{"formula": "perovskite barium zirconium sulfide", "xc": "r²SCAN+rVV10", "formation enthalpy [eV atom⁻¹]": -2.16}
{"formula": "rhombohedral BaBe6Ni12", "sg": "R-3m", "xc": "r2SCAN", "formation enthalpy [eV atom⁻¹]": -0.12}
{"formula": "orthorhombic BaPd2Si", "sg": "Pmmn", "xc": "r2SCAN", "formation enthalpy [eV atom⁻¹]": -0.75}
{"formula": "monoclinic BrIMn", "sg": "P2/m", "xc": "r²SCAN+rVV10", "formation enthalpy [eV atom⁻¹]": -1.01}
{"formula": "monoclinic InNSr2", "sg": "Pm", "xc": "r²SCAN+rVV10", "formation enthalpy [eV atom⁻¹]": -0.64}
{"formula": "orthorhombic Br3SrTl", "sg": "Cmcm", "xc": "r²SCAN+rVV10", "formation enthalpy [eV atom⁻¹]": -1.82}
{"formula": "monoclinic Ir2W", "sg": "C2/m", "xc": "r2SCAN", "formation enthalpy [eV atom⁻¹]": -0.32}
{"formula": "trigonal IRhTe", "sg": "P3m1", "xc": "vdW-DF-cx", "formation enthalpy [eV atom⁻¹]": -0.31}
{"formula": "BeAl4B2O10", "sg": "P-1", "xc": "r2SCAN", "formation enthalpy [eV atom⁻¹]": -3.00}
{"formula": "orthorhombic F2TaTe", "sg": "Immm", "xc": "HSE06+D3", "formation enthalpy [eV atom⁻¹]": -1.98}
{"formula": "trigonal I5N4NaSr8", "sg": "P-3m1", "xc": "r²SCAN+rVV10", "formation enthalpy [eV atom⁻¹]": -1.35}
{"formula": "monoclinic F7SrTa", "sg": "P2_1", "xc": "r2SCAN", "formation enthalpy [eV atom⁻¹]": -3.77}